Relaxed structures from a DFT study of an O vacancy near the interface of Al2O3 on As-terminated GaAs(001)

They can include metastable forms and reference structures, such as a clean host or a free molecule. Learned potentials proposed many of the starting structures, and made any amorphous part.

A periodic cell (Al56As56Ga48H4O77, charge +1, net moment 1 μB), relaxed in r2SCAN:
241
Lattice="11.3358 0 0 0 11.3358 0 -0.0883 -0.3394 31.3893" pbc="T T T"
As 3.667 3.514 0.202
As 9.51 3.389 0.294
As 1.199 6.524 0.322
As 7.556 7.323 0.306
As 0.893 0.423 0.39
H 0.131 5.471 0.557
As 10.354 10.028 0.569
As 4.861 10.145 0.725
As 6.583 0.572 0.91
Ga 8.55 5.327 1.508
Ga 11.189 2.495 1.748
Ga 5.401 2.673 1.73
Ga 2.776 5.243 1.698
Ga 0.067 8.082 1.829
Ga 5.907 8.185 1.879
Ga 2.776 11.025 1.897
Ga 8.596 10.933 2.093
As 7.051 3.973 3.046
As 4.264 6.735 3.064
As 1.365 3.856 3.179
As 9.869 6.704 3.154
As 4.145 1.176 3.282
As 1.46 9.495 3.269
As 9.939 1.131 3.358
As 7.152 9.539 3.459
Ga 5.647 5.329 4.539
Ga 8.412 2.576 4.607
Ga 11.295 5.3 4.581
Ga 2.883 8.072 4.628
Ga 2.735 2.532 4.709
Ga 8.554 8.056 4.742
Ga 0.015 10.954 4.678
Ga 5.616 11.044 4.67
As 7.049 1.123 6.048
As 9.864 3.934 6.043
As 4.224 3.954 6.028
As 1.405 6.694 6.019
As 4.222 9.569 6.045
As 1.382 1.058 6.101
As 7.034 6.69 6.064
As 9.937 9.547 6.09
Ga 5.621 2.53 7.455
Ga 11.27 2.486 7.464
Ga 2.807 5.325 7.481
Ga 8.457 5.312 7.492
Ga 0.018 8.125 7.465
Ga 5.646 8.164 7.459
Ga 2.811 10.977 7.495
Ga 8.477 10.999 7.45
As 4.229 1.094 8.874
As 9.872 1.073 8.893
As 1.369 3.898 8.876
As 7.034 3.908 8.899
As 9.891 6.746 8.87
As 4.216 6.768 8.883
As 1.391 9.55 8.892
As 7.058 9.583 8.872
Ga 2.795 2.492 10.297
Ga 8.448 2.49 10.306
Ga 11.28 5.317 10.286
Ga 5.635 5.36 10.294
Ga 2.8 8.161 10.322
Ga 8.474 8.158 10.289
Ga 5.654 11.025 10.287
Ga 11.286 10.957 10.289
As 1.373 1.041 11.678
As 7.068 1.075 11.744
As 4.21 3.956 11.693
As 9.823 3.951 11.71
As 1.366 6.718 11.708
As 7.067 6.747 11.732
As 4.218 9.621 11.689
As 9.851 9.566 11.732
Ga 11.231 2.457 13.005
Ga 5.671 2.581 13.083
Ga 11.245 8.093 13.105
Ga 5.655 8.227 13.069
Ga 2.813 11.016 13.141
Ga 2.773 5.322 13.15
Ga 8.432 5.334 13.235
Ga 8.466 10.986 13.2
As 1.327 3.785 14.43
As 9.918 1.106 14.53
As 4.24 1.219 14.47
As 4.252 6.827 14.49
As 1.343 9.516 14.466
As 7.002 9.557 14.604
As 7.012 3.892 14.676
As 9.896 6.727 14.659
Ga 5.638 -0.17 15.889
Ga 11.204 5.037 15.919
Ga 2.783 8.182 15.911
Ga 0.062 11.001 15.902
Ga 2.773 2.522 15.97
Ga 5.445 5.307 15.987
Ga 8.507 2.434 16.078
Ga 8.514 8.226 16.074
As 1.9 6.06 17.023
As 9.5 10.169 17.108
As 3.632 10.268 17.096
As 1.803 0.667 17.387
As 3.687 4.344 17.439
As 7.034 6.673 17.43
As 10.094 3.577 17.519
As 7.011 1.037 17.571
H 5.919 2.132 17.759
H 1.405 6.26 18.44
Al 8.637 5.189 18.57
Al 9.973 9.908 19.369
Al 4.216 10.468 19.392
Al 6.34 7.544 19.545
O 9.707 6.104 19.631
O 5.093 8.938 19.808
O 10.807 8.386 19.929
O 5.262 0.449 20.124
O 8.368 10.199 20.145
O 8.153 4.347 20.182
O 2.143 7.569 20.177
O 2.588 10.319 20.181
Al 7.195 0.169 20.29
O 2.703 2.05 20.328
O 5.017 6.516 20.344
Al 1.101 9.14 20.329
O 0.048 10.707 20.298
Al 1.458 0.603 20.417
Al 3.853 7.879 20.488
O 5.429 3.435 20.634
O 8.16 1.621 20.717
Al 4.41 1.942 20.686
O 0.235 1.991 20.693
O 0.382 4.698 20.653
O 7.664 7.771 20.693
Al 1.594 5.97 20.824
Al 9.53 7.423 20.827
O 2.882 4.74 20.89
Al 9.89 4.758 20.873
Al 7.207 3.14 20.951
Al 1.521 3.316 20.973
Al 4.609 4.983 21.167
Al 9.952 1.642 21.346
Al 7.791 9.201 21.816
O 9.661 3.276 22.082
O 9.748 6.075 22.098
O 9.506 8.852 22.118
O 0.985 9.091 22.127
O 3.758 8.124 22.235
O 7.075 10.825 22.16
O 1.79 0.584 22.293
O 4.422 1.691 22.448
Al 10.819 10.011 22.436
O 10.143 0.32 22.516
O 1.519 6.422 22.567
O 6.934 3.011 22.746
O 4.96 5.587 22.843
O 1.498 3.461 22.882
Al 2.106 8.062 22.966
Al 3.412 0.284 23.062
Al 5.144 7.382 23.054
O 6.721 8.186 23.211
Al 1.378 1.81 23.524
Al 8.571 3.085 23.468
Al 5.523 2.348 23.664
Al 1.435 5.069 23.735
Al 7.476 0.137 23.77
Al 9.705 5.928 23.816
O 8.595 1.512 24.177
O 11.005 10.052 24.296
O 8.669 4.54 24.402
O 9.104 7.438 24.446
Al 9.997 0.36 24.51
O 5.986 0.812 24.459
O 2.782 1.231 24.484
O -0.004 1.625 24.542
O 8.615 10.383 24.545
O 11.219 5.411 24.581
O 2.115 8.582 24.633
O 4.575 7.318 24.7
O 4.988 3.525 24.825
O 2.722 5.387 24.842
Al 4.684 5.417 24.779
Al 7.318 7.556 24.81
O 6.63 5.981 25.187
Al 9.465 8.994 25.307
Al 0.902 9.577 25.491
Al 3.675 8.54 25.612
O 4.632 9.94 25.709
Al 7.751 4.852 25.94
Al 5.552 0.008 26.039
Al 2.675 0.826 26.202
O 7.863 8.516 26.234
Al 11.203 1.983 26.296
Al 10.863 5.05 26.34
O 10.922 8.748 26.425
O 1.89 10.643 26.368
O 10.253 0.477 26.492
O 10.413 3.438 26.561
O 4.359 5.153 26.595
Al 2.724 5.831 26.648
O 4.37 1.232 26.739
Al 4.903 3.476 26.652
O 9.167 5.692 26.725
O 1.564 2.074 26.849
O 6.986 -0.055 26.936
O 6.711 3.746 26.923
O 3.071 7.591 26.965
O 1.04 5.501 27.108
Al 7.81 8.375 27.964
Al 11.166 8.677 28.22
Al 10.268 0.304 28.282
O 4.03 3.129 28.255
Al 8.909 5.649 28.501
O 7.465 6.716 28.479
Al 6.938 0.071 28.647
Al 4.445 1.357 28.648
Al 1.441 2.291 28.641
O 10.997 1.845 28.75
Al 6.867 3.498 28.737
O 9.454 8.568 28.695
O 0.206 10.378 28.691
O 1.057 7.573 28.792
Al 2.944 7.676 28.763
O 6.279 1.85 28.935
O 8.525 3.981 28.938
O 2.912 5.781 28.902
O 5.114 -0.282 28.97
O 2.597 0.945 29.007
Al 0.998 5.68 29.031
O 8.775 -0.053 29.142
O 10.521 5.45 29.095
O 7.095 9.459 29.202
O 1.013 3.831 29.33
O 4.803 7.724 29.302
O 5.748 4.83 29.375
O 2.941 9.417 29.355
Al 10.436 3.582 29.533
Al 3.992 4.423 29.526
Al 1.777 10.752 29.56
Al 6.141 6.553 29.72
Al 4.76 9.501 29.721
Al 8.767 9.664 30.017
H 6.854 0.403 30.838

A periodic cell (Al56As56Ga48H4O77, charge +2, net moment 2 μB), relaxed in r2SCAN:
241
Lattice="11.3358 0 0 0 11.3358 0 -0.0883 -0.3394 31.3893" pbc="T T T"
As 3.651 3.504 0.208
As 9.493 3.379 0.296
As 1.188 6.517 0.322
As 7.55 7.329 0.301
As 0.886 0.432 0.388
H 0.123 5.465 0.571
As 10.354 10.035 0.57
As 4.856 10.152 0.721
As 6.581 0.575 0.905
Ga 8.548 5.332 1.499
Ga 11.187 2.499 1.741
Ga 5.399 2.675 1.722
Ga 2.773 5.245 1.694
Ga 0.065 8.088 1.821
Ga 5.903 8.193 1.874
Ga 2.776 11.033 1.888
Ga 8.596 10.938 2.089
As 7.05 3.979 3.033
As 4.263 6.739 3.053
As 9.869 6.708 3.142
As 1.361 3.861 3.171
As 4.145 1.182 3.273
As 1.462 9.5 3.256
As 9.939 1.136 3.352
As 7.152 9.545 3.451
Ga 5.648 5.335 4.523
Ga 8.413 2.585 4.59
Ga 11.295 5.307 4.566
Ga 2.886 8.079 4.611
Ga 2.736 2.539 4.694
Ga 8.556 8.06 4.725
Ga 0.02 10.957 4.662
Ga 5.616 11.052 4.655
As 7.053 1.131 6.03
As 9.866 3.942 6.026
As 4.226 3.961 6.012
As 1.408 6.702 6.001
As 7.037 6.695 6.047
As 4.225 9.576 6.028
As 1.386 1.063 6.084
As 9.944 9.548 6.071
Ga 5.627 2.538 7.431
Ga 11.276 2.496 7.437
Ga 0.026 8.13 7.446
Ga 5.652 8.173 7.432
Ga 8.486 11.006 7.416
Ga 2.812 5.335 7.455
Ga 8.462 5.32 7.47
Ga 2.818 10.986 7.471
As 7.071 9.592 8.84
As 4.235 1.105 8.852
As 9.88 1.079 8.861
As 1.376 3.908 8.85
As 7.039 3.917 8.878
As 9.899 6.748 8.852
As 4.222 6.777 8.856
As 1.4 9.559 8.872
Ga 5.673 11.036 10.246
Ga 2.804 2.508 10.266
Ga 8.459 2.493 10.265
Ga 11.29 5.319 10.262
Ga 5.639 5.372 10.261
Ga 2.813 8.171 10.293
Ga 8.481 8.167 10.252
Ga 11.297 10.972 10.253
As 1.385 1.054 11.646
As 7.078 1.09 11.713
As 9.835 3.935 11.684
As 4.218 3.972 11.666
As 1.376 6.73 11.68
As 7.078 6.757 11.697
As 4.251 9.628 11.653
As 9.861 9.579 11.696
Ga 11.256 2.46 12.99
Ga 5.686 2.6 13.044
Ga 5.672 8.227 13.041
Ga 2.782 5.34 13.118
Ga 11.253 8.113 13.063
Ga 2.857 11.043 13.076
Ga 8.479 10.992 13.15
Ga 8.432 5.323 13.173
As 4.247 1.25 14.426
As 1.33 3.815 14.407
As 1.396 9.535 14.386
As 9.891 1.119 14.516
As 4.262 6.845 14.463
As 7.014 3.92 14.643
As 9.896 6.715 14.589
As 6.998 9.607 14.577
Ga 0.175 11.103 15.777
Ga 5.629 -0.121 15.863
Ga 2.789 2.561 15.926
Ga 11.204 5.063 15.898
Ga 2.805 8.216 15.878
Ga 8.505 2.487 16.05
Ga 5.438 5.323 15.964
Ga 8.425 8.144 15.961
As 1.9 6.105 16.993
As 9.964 9.706 16.996
As 3.651 10.3 17.084
As 1.841 0.712 17.346
As 3.676 4.381 17.418
As 7.014 6.681 17.441
As 7.044 1.053 17.514
As 10.096 3.61 17.501
H 6.011 2.168 17.724
H 1.424 6.332 18.411
Al 8.636 5.206 18.573
Al 10.018 9.964 19.342
Al 4.235 10.498 19.39
O 9.68 6.143 19.642
Al 6.312 7.58 19.555
O 5.082 8.961 19.81
O 10.784 8.443 19.983
O 8.44 10.306 19.979
O 5.299 0.474 20.113
O 0.129 10.766 20.109
O 8.151 4.353 20.175
O 2.12 7.607 20.192
O 2.631 10.343 20.206
Al 7.225 0.15 20.335
O 2.705 2.08 20.32
Al 1.101 9.197 20.333
Al 1.472 0.643 20.424
O 4.995 6.549 20.363
Al 3.831 7.922 20.508
O 5.418 3.459 20.635
O 8.142 1.632 20.742
O 0.231 2.016 20.699
Al 4.414 1.955 20.687
O 0.36 4.73 20.662
O 7.626 7.832 20.713
Al 1.571 6.003 20.838
Al 9.499 7.464 20.832
O 2.858 4.77 20.891
Al 9.871 4.786 20.891
Al 7.197 3.155 20.959
Al 1.507 3.345 20.985
Al 4.587 5.003 21.172
Al 9.95 1.647 21.355
Al 7.705 9.085 22.008
O 9.65 3.287 22.088
O 9.701 6.101 22.11
O 0.949 9.149 22.133
O 7.103 10.769 22.146
O 9.446 8.843 22.159
O 1.787 0.615 22.287
O 3.73 8.146 22.26
O 4.419 1.689 22.442
O 10.157 0.292 22.489
Al 10.755 9.967 22.534
O 1.485 6.457 22.579
O 6.921 3.017 22.752
O 1.478 3.482 22.892
O 4.926 5.586 22.857
Al 2.067 8.099 22.976
Al 3.397 0.293 23.062
Al 5.085 7.365 23.088
O 6.676 8.158 23.271
Al 1.364 1.824 23.533
Al 8.56 3.088 23.472
Al 5.509 2.35 23.666
Al 1.407 5.094 23.749
Al 7.471 0.137 23.762
Al 9.664 5.936 23.832
O 8.595 1.5 24.154
O 10.971 10.04 24.346
O 5.978 0.803 24.443
O 8.638 4.54 24.409
O 2.771 1.234 24.486
O 9.048 7.438 24.477
O 8.588 10.368 24.545
Al 9.983 0.358 24.554
O -0.013 1.609 24.555
O 11.187 5.434 24.587
O 2.085 8.592 24.649
O 4.559 7.313 24.739
O 4.96 3.514 24.827
Al 4.652 5.397 24.81
O 2.696 5.399 24.855
Al 7.268 7.525 24.885
O 6.591 5.948 25.224
Al 9.418 8.984 25.359
Al 0.876 9.569 25.538
Al 3.647 8.545 25.635
O 4.606 9.949 25.712
Al 5.538 0.013 26.038
Al 7.725 4.817 25.962
Al 2.661 0.833 26.205
Al 11.187 1.982 26.319
Al 10.832 5.05 26.346
O 7.821 8.517 26.275
O 1.87 10.652 26.385
O 10.227 0.47 26.494
O 10.374 3.434 26.522
O 10.887 8.739 26.459
O 4.32 5.115 26.612
O 4.365 1.26 26.729
Al 4.864 3.43 26.66
O 9.133 5.683 26.736
Al 2.698 5.821 26.675
O 1.555 2.087 26.846
O 6.973 -0.045 26.934
O 6.677 3.711 26.931
O 3.043 7.588 26.979
O 1.008 5.492 27.118
Al 7.779 8.364 28.006
Al 10.246 0.295 28.29
O 3.99 3.114 28.276
Al 11.134 8.666 28.257
Al 8.881 5.638 28.515
O 7.435 6.702 28.491
Al 6.915 0.068 28.648
Al 1.437 2.294 28.641
Al 4.422 1.35 28.665
O 10.982 1.847 28.713
Al 6.838 3.486 28.747
O 9.422 8.56 28.725
O 0.181 10.371 28.7
O 1.032 7.565 28.81
Al 2.92 7.67 28.779
O 8.498 3.968 28.94
O 2.886 5.772 28.9
O 5.088 -0.293 28.95
O 2.578 0.934 29.001
O 6.25 1.839 28.951
Al 0.972 5.673 29.044
O 8.752 -0.059 29.147
O 10.495 5.439 29.101
O 7.063 9.463 29.222
O 0.991 3.823 29.34
O 4.779 7.713 29.312
O 5.721 4.817 29.385
O 2.922 9.41 29.365
Al 10.417 3.575 29.54
Al 3.965 4.415 29.533
Al 1.758 10.745 29.561
Al 6.113 6.538 29.735
Al 4.746 9.494 29.721
Al 8.738 9.666 30.044
H 6.844 0.412 30.833

A periodic cell (Al56As56Ga48H4O77, charge +2), relaxed in r2SCAN:
241
Lattice="11.3358 0 0 0 11.3358 0 -0.0883 -0.3394 31.3893" pbc="T T T"
As 3.653 3.519 0.203
As 9.501 3.391 0.285
As 1.187 6.529 0.319
As 7.551 7.332 0.303
As 0.889 0.43 0.387
H 0.122 5.476 0.565
As 10.345 10.037 0.568
As 4.856 10.152 0.719
As 6.577 0.583 0.91
Ga 8.546 5.334 1.492
Ga 11.187 2.496 1.729
Ga 5.392 2.683 1.719
Ga 2.77 5.254 1.689
Ga 0.06 8.093 1.818
Ga 5.902 8.194 1.871
Ga 2.773 11.033 1.886
Ga 8.59 10.944 2.086
As 7.045 3.984 3.033
As 4.259 6.745 3.054
As 9.863 6.712 3.142
As 1.358 3.864 3.165
As 9.935 1.141 3.349
As 4.138 1.186 3.273
As 1.457 9.504 3.258
As 7.148 9.548 3.451
Ga 5.642 5.338 4.526
Ga 8.405 2.587 4.592
Ga 11.29 5.306 4.568
Ga 2.881 8.081 4.615
Ga 2.726 2.542 4.697
Ga 8.553 8.063 4.731
Ga 0.012 10.961 4.665
Ga 5.609 11.055 4.659
As 7.043 1.135 6.033
As 9.857 3.944 6.028
As 4.217 3.965 6.012
As 1.399 6.704 6.001
As 7.03 6.7 6.049
As 4.216 9.578 6.032
As 1.377 1.068 6.087
As 9.933 9.555 6.077
Ga 5.616 2.541 7.444
Ga 5.642 8.174 7.448
Ga 8.473 11.012 7.437
Ga 11.265 2.498 7.453
Ga 2.802 5.336 7.47
Ga 8.454 5.322 7.483
Ga 0.016 8.131 7.457
Ga 2.807 10.987 7.484
As 4.222 1.108 8.857
As 9.867 1.086 8.875
As 1.364 3.912 8.858
As 7.027 3.921 8.883
As 4.21 6.779 8.865
As 9.885 6.756 8.856
As 1.386 9.562 8.876
As 7.053 9.596 8.854
Ga 2.792 2.508 10.289
Ga 8.444 2.502 10.296
Ga 11.277 5.326 10.282
Ga 5.628 5.371 10.286
Ga 2.797 8.174 10.314
Ga 8.468 8.17 10.28
Ga 5.649 11.037 10.278
Ga 11.282 10.971 10.279
As 1.371 1.057 11.658
As 7.06 1.092 11.726
As 4.202 3.972 11.678
As 9.816 3.96 11.696
As 1.363 6.731 11.69
As 7.059 6.761 11.712
As 4.215 9.635 11.673
As 9.847 9.58 11.714
Ga 11.232 2.467 13.002
Ga 5.668 2.597 13.076
Ga 2.77 5.342 13.146
Ga 11.241 8.109 13.095
Ga 5.651 8.238 13.062
Ga 2.813 11.036 13.128
Ga 8.422 5.347 13.221
Ga 8.461 10.997 13.189
As 1.32 3.809 14.412
As 1.348 9.531 14.439
As 9.902 1.12 14.516
As 4.226 1.244 14.451
As 4.245 6.849 14.478
As 9.887 6.74 14.633
As 6.987 9.584 14.588
As 7.001 3.918 14.659
Ga 5.629 -0.138 15.878
Ga 11.195 5.058 15.909
Ga 2.784 8.212 15.906
Ga 0.077 11.027 15.878
Ga 2.764 2.547 15.957
Ga 5.437 5.331 15.982
Ga 8.498 2.458 16.062
Ga 8.487 8.224 16.052
As 1.89 6.091 17.003
As 9.576 10.096 17.087
As 3.631 10.3 17.089
As 1.801 0.696 17.368
As 3.67 4.372 17.425
As 7.028 6.683 17.426
As 7.021 1.053 17.538
As 10.092 3.592 17.497
H 5.948 2.155 17.735
H 1.397 6.307 18.415
Al 8.633 5.193 18.569
Al 9.961 9.923 19.377
Al 4.214 10.475 19.396
Al 6.325 7.55 19.544
O 9.698 6.108 19.631
O 5.078 8.939 19.799
O 10.784 8.401 19.939
O 5.274 0.454 20.119
O 8.357 10.201 20.136
O 8.152 4.339 20.168
O 2.125 7.578 20.171
O 2.584 10.331 20.172
O 0.055 10.728 20.234
Al 7.187 0.157 20.345
O 2.7 2.055 20.32
O 5.004 6.519 20.334
Al 1.085 9.156 20.321
Al 1.453 0.612 20.421
Al 3.838 7.88 20.485
O 5.422 3.44 20.629
O 0.373 4.704 20.649
O 8.15 1.618 20.719
Al 4.406 1.943 20.688
O 0.231 1.998 20.693
O 7.648 7.771 20.693
Al 1.581 5.979 20.827
Al 9.515 7.425 20.828
Al 7.201 3.142 20.948
O 2.872 4.749 20.887
Al 9.883 4.76 20.877
Al 1.516 3.323 20.974
Al 4.6 4.988 21.168
Al 9.95 1.64 21.349
Al 7.767 9.176 21.845
O 9.652 3.276 22.079
O 9.73 6.075 22.099
O 9.485 8.843 22.13
O 0.966 9.109 22.119
O 3.744 8.127 22.232
O 7.07 10.816 22.169
O 1.784 0.591 22.29
O 4.417 1.691 22.447
O 10.142 0.306 22.508
Al 10.794 9.991 22.474
O 1.5 6.437 22.565
O 6.927 3.013 22.742
O 4.953 5.595 22.841
O 1.491 3.469 22.881
Al 2.089 8.077 22.963
Al 3.405 0.283 23.062
Al 5.128 7.387 23.056
O 6.711 8.187 23.212
Al 1.372 1.817 23.523
Al 8.564 3.085 23.466
Al 5.516 2.353 23.663
Al 1.424 5.08 23.732
Al 7.471 0.138 23.78
Al 9.691 5.929 23.819
O 8.593 1.51 24.171
O 10.994 10.05 24.311
O 8.66 4.537 24.403
Al 9.991 0.361 24.522
O 5.983 0.819 24.459
O 2.775 1.233 24.483
O -0.012 1.626 24.54
O 9.086 7.437 24.452
O 11.208 5.415 24.581
O 2.101 8.583 24.635
O 8.608 10.381 24.55
O 4.578 7.328 24.707
O 4.978 3.53 24.821
O 2.716 5.402 24.832
Al 4.682 5.419 24.781
Al 7.299 7.552 24.818
O 6.616 5.974 25.188
Al 9.448 8.989 25.322
Al 0.893 9.575 25.504
Al 3.665 8.549 25.612
O 4.61 9.959 25.706
Al 7.739 4.845 25.941
Al 5.543 0.019 26.037
Al 2.669 0.826 26.2
O 7.845 8.515 26.241
Al 11.2 1.987 26.293
Al 10.854 5.053 26.339
O 10.909 8.747 26.434
O 1.879 10.646 26.379
O 10.246 0.483 26.492
O 10.41 3.44 26.569
Al 4.884 3.467 26.65
O 4.341 5.147 26.595
Al 2.714 5.839 26.633
O 4.365 1.251 26.735
O 9.154 5.69 26.723
O 1.56 2.077 26.846
O 6.978 -0.052 26.933
O 6.695 3.743 26.924
O 3.063 7.596 26.964
O 1.034 5.504 27.105
Al 7.796 8.375 27.97
Al 11.154 8.677 28.227
Al 10.26 0.308 28.281
O 4.015 3.132 28.262
Al 8.901 5.648 28.498
O 7.457 6.716 28.483
Al 6.929 0.079 28.642
Al 4.436 1.362 28.649
Al 1.439 2.298 28.636
Al 6.855 3.5 28.735
O 9.441 8.571 28.7
O 0.193 10.379 28.696
O 10.994 1.847 28.752
O 1.047 7.576 28.795
Al 2.936 7.678 28.763
O 6.269 1.853 28.939
O 8.515 3.982 28.937
O 2.902 5.789 28.915
O 5.105 -0.277 28.965
O 2.591 0.949 29.008
Al 0.991 5.682 29.023
O 8.765 -0.047 29.142
O 10.513 5.451 29.09
O 7.083 9.464 29.206
O 1.007 3.835 29.329
O 4.798 7.726 29.301
O 5.738 4.831 29.381
O 2.935 9.419 29.357
Al 10.43 3.582 29.519
Al 3.981 4.43 29.523
Al 1.771 10.754 29.548
Al 6.131 6.553 29.718
Al 4.757 9.503 29.713
Al 8.757 9.672 30.013
H 6.847 0.418 30.84

A periodic cell (Al56As56Ga48H4O77), relaxed in r2SCAN:
241
Lattice="11.3358 0 0 0 11.3358 0 -0.0883 -0.3394 31.3893" pbc="T T T"
As 3.668 3.529 0.209
As 9.517 3.407 0.288
As 1.188 6.536 0.324
As 7.556 7.329 0.311
As 0.895 0.425 0.389
H 0.121 5.486 0.573
As 10.353 10.035 0.573
As 4.861 10.152 0.714
As 6.579 0.582 0.914
Ga 8.551 5.337 1.502
Ga 11.191 2.5 1.735
Ga 5.397 2.683 1.728
Ga 2.773 5.259 1.692
Ga 0.065 8.093 1.831
Ga 5.904 8.198 1.873
Ga 2.777 11.032 1.89
Ga 8.594 10.944 2.088
As 7.05 3.985 3.041
As 4.261 6.75 3.06
As 1.361 3.868 3.172
As 9.865 6.716 3.153
As 4.141 1.186 3.279
As 1.46 9.507 3.267
As 9.937 1.144 3.351
As 7.149 9.551 3.455
Ga 5.644 5.342 4.53
Ga 8.41 2.59 4.597
Ga 11.293 5.311 4.572
Ga 2.882 8.085 4.622
Ga 2.73 2.545 4.7
Ga 8.55 8.069 4.736
Ga 0.013 10.967 4.67
Ga 5.612 11.057 4.663
As 7.046 1.139 6.038
As 9.86 3.949 6.034
As 4.219 3.969 6.018
As 1.401 6.707 6.01
As 4.218 9.584 6.038
As 1.377 1.073 6.093
As 7.029 6.704 6.056
As 9.933 9.562 6.081
Ga 5.617 2.546 7.443
Ga 5.642 8.18 7.449
Ga 8.473 11.016 7.438
Ga 11.265 2.502 7.454
Ga 2.803 5.34 7.47
Ga 8.453 5.327 7.482
Ga 0.015 8.14 7.454
Ga 2.807 10.994 7.485
As 4.224 1.113 8.861
As 9.866 1.091 8.879
As 1.363 3.915 8.862
As 7.028 3.925 8.886
As 4.21 6.785 8.869
As 9.886 6.763 8.856
As 1.386 9.567 8.879
As 7.053 9.602 8.858
Ga 2.79 2.511 10.284
Ga 8.442 2.509 10.294
Ga 11.275 5.334 10.273
Ga 5.629 5.379 10.281
Ga 2.796 8.18 10.31
Ga 8.47 8.178 10.274
Ga 5.648 11.044 10.274
Ga 11.28 10.974 10.274
As 1.366 1.06 11.656
As 7.062 1.094 11.727
As 4.203 3.978 11.676
As 9.814 3.972 11.692
As 1.36 6.737 11.689
As 7.06 6.772 11.711
As 4.213 9.641 11.673
As 9.845 9.585 11.715
Ga 11.222 2.474 12.985
Ga 5.664 2.602 13.065
Ga 2.768 5.347 13.137
Ga 11.241 8.113 13.089
Ga 5.655 8.252 13.056
Ga 2.804 11.038 13.123
Ga 8.421 5.361 13.217
Ga 8.459 11.004 13.187
As 4.23 1.24 14.44
As 1.315 3.809 14.4
As 1.337 9.536 14.442
As 9.908 1.126 14.508
As 4.248 6.856 14.47
As 7.003 3.922 14.647
As 9.883 6.757 14.638
As 6.995 9.582 14.594
Ga 5.631 -0.132 15.874
Ga 2.759 2.542 15.939
Ga 11.19 5.062 15.89
Ga 2.79 8.225 15.898
Ga 0.061 11.027 15.881
Ga 5.439 5.334 15.972
Ga 8.486 2.454 16.052
Ga 8.514 8.258 16.074
As 1.886 6.099 16.971
As 9.502 10.204 17.103
As 3.636 10.305 17.091
As 1.794 0.696 17.348
As 3.665 4.374 17.405
As 7.041 6.685 17.413
As 6.987 1.089 17.537
As 10.086 3.594 17.482
H 5.896 2.188 17.684
H 1.392 6.313 18.378
Al 8.617 5.175 18.569
Al 9.922 9.91 19.379
Al 4.173 10.442 19.422
Al 6.325 7.526 19.536
O 9.677 6.09 19.636
O 5.037 8.888 19.775
O 10.768 8.378 19.886
O 5.252 0.419 20.123
O 2.107 7.538 20.129
O 8.301 10.179 20.121
O 2.499 10.323 20.114
O 8.127 4.322 20.169
O 2.672 2.027 20.327
O 5.02 6.449 20.283
Al 1.067 9.113 20.307
Al 7.152 0.147 20.371
Al 3.83 7.781 20.438
O -0.024 10.692 20.361
Al 1.42 0.587 20.48
O 5.398 3.396 20.627
O 0.359 4.694 20.65
O 8.132 1.606 20.713
Al 4.372 1.893 20.739
O 0.195 1.989 20.666
O 7.638 7.756 20.698
Al 1.571 5.963 20.847
Al 9.511 7.42 20.824
O 2.865 4.736 20.885
Al 9.865 4.749 20.88
Al 7.173 3.12 20.953
Al 1.497 3.302 20.967
Al 4.599 4.949 21.168
Al 9.927 1.643 21.348
Al 7.769 9.178 21.839
O 9.625 3.276 22.08
O 9.725 6.071 22.098
O 9.497 8.861 22.094
O 0.957 9.052 22.097
O 3.744 7.998 22.173
O 7.086 10.82 22.184
O 1.724 0.568 22.304
Al 10.826 10.036 22.388
O 10.099 0.326 22.52
O 4.376 1.655 22.472
O 1.496 6.438 22.57
O 6.901 2.975 22.75
O 4.988 5.568 22.832
O 1.481 3.464 22.865
Al 5.139 7.374 23.045
Al 2.128 8.1 22.963
Al 3.389 0.047 23.092
O 6.721 8.18 23.212
Al 1.425 1.808 23.523
Al 8.534 3.078 23.468
Al 5.465 2.296 23.675
Al 1.423 5.071 23.713
Al 7.476 0.142 23.798
Al 9.696 5.924 23.818
O 8.596 1.519 24.2
O 11.014 10.06 24.271
O 8.656 4.534 24.402
O 9.1 7.439 24.442
Al 10.009 0.366 24.481
O 5.997 0.799 24.504
O 2.793 1.245 24.488
O 0.006 1.638 24.522
O 11.21 5.395 24.581
O 8.623 10.387 24.554
O 4.562 7.309 24.684
O 2.083 8.497 24.666
O 4.996 3.518 24.831
O 2.723 5.363 24.811
Al 4.688 5.404 24.759
Al 7.311 7.566 24.818
O 6.626 5.991 25.197
Al 9.476 8.998 25.294
Al 0.914 9.576 25.462
Al 3.682 8.553 25.611
Al 7.742 4.854 25.936
O 4.746 9.834 25.934
Al 5.575 -0.017 26.077
Al 2.685 0.815 26.179
O 7.879 8.521 26.237
Al 11.223 1.984 26.262
Al 10.871 5.045 26.339
O 10.926 8.765 26.414
O 1.924 10.614 26.358
O 10.276 0.49 26.497
O 10.449 3.433 26.611
Al 4.899 3.478 26.648
O 4.343 5.151 26.586
Al 2.717 5.846 26.583
O 9.17 5.681 26.719
O 4.373 1.214 26.756
O 1.566 2.046 26.864
O 6.706 3.759 26.932
O 7.025 -0.008 26.962
O 3.077 7.576 26.961
O 1.054 5.505 27.101
Al 7.817 8.39 27.962
Al 11.178 8.689 28.202
Al 10.28 0.32 28.281
O 4.036 3.135 28.26
Al 8.919 5.652 28.493
O 7.482 6.728 28.485
Al 4.448 1.361 28.647
Al 1.444 2.289 28.645
Al 6.955 0.098 28.666
Al 6.867 3.511 28.739
Al 2.955 7.674 28.749
O 9.467 8.581 28.691
O 0.216 10.386 28.692
O 11.006 1.843 28.804
O 1.06 7.58 28.785
O 8.527 3.991 28.944
O 5.135 -0.263 28.997
O 2.607 0.954 29.037
O 6.283 1.869 28.96
Al 1.011 5.686 29.018
O 2.915 5.797 28.958
O 10.532 5.454 29.085
O 8.793 -0.036 29.161
O 7.111 9.469 29.212
O 1.025 3.839 29.325
O 4.82 7.731 29.297
O 5.75 4.842 29.382
O 2.953 9.418 29.352
Al 10.449 3.583 29.516
Al 3.994 4.433 29.524
Al 1.789 10.753 29.551
Al 6.15 6.562 29.714
Al 4.773 9.505 29.701
Al 8.786 9.676 30.007
H 6.854 0.427 30.848
